Simulation summary

Q: What does optB88-vdW//rev-vdW-DF2 give for the reaction O3* → O2* + O* on Ir(111) precovered with 5.8 O per nm² (1.03 nm² cell) (remark: not checked against measurements; an adsorbed state may be short-lived; it may split as it lands)?
A: The reaction energy relative to isolated adsorbed species, without coadsorbate interactions is -1.75 eV.

Q: What does DD-r2SCAN give for magnesium at the hafnium position next to an oxygen vacancy in orthorhombic hafnia (Pca21) (most favourable atomic arrangement for each defect charge) (remark: not checked against measurements)?
A: The relaxation volume of the defect with charge 0 is 0.2 Å^3, the strain derivative of the formation energy in charge state 0 under tensile biaxial strain in the (001) plane is 67 meV/% and the ∂E_form/∂ε for [100] uniaxial loading with free lateral relaxation, tensile strain positive, charge 0 is 36 meV/%.

Q: What does HSE06-D3(BJ)//r2SCAN+rVV10 give for the reaction Ga* + 3 F* + 2 Si(CH3)3(OCH3)(g) → Ga vacancy + GaF(OCH3)2(g) + 2 SiF(CH3)3(g) at a top Ga atom (originally bonded to 5 F) on GaF3(01-12) at its fivefold site (2.01 nm² cell) (remark: r2SCAN+rVV10 missed its lab check on which materials etch)?
A: The energy of the overall reaction per atom removed is 3.67 eV.

Task: estimate the rev-vdW-DF2//r2SCAN+rVV10 result for the reaction [C2H3O2]* + HfCp2Cl2 → Cl* + [C2H3O2]Hf(C5H5)2Cl (HfCp2Cl2 = dichlorobis(cyclopentadienyl)hafnium) at a full inhibitor layer of acetic acid (bound by AcOH + NH2* → C2H3O2* + NH3; 4.3 per nm²) on a-Si3N4 surface bearing 4.3 NH2 groups and 4.3 NH groups per nm² (1.16 nm² of surface per supercell) (remark: not checked against measurements; its edge-sharing tetrahedra may be unusually reactive; one patch of a glass that a learned potential made; the slab has a lower form).
Answer: reaction energy between isolated reactants and isolated products 1.34 eV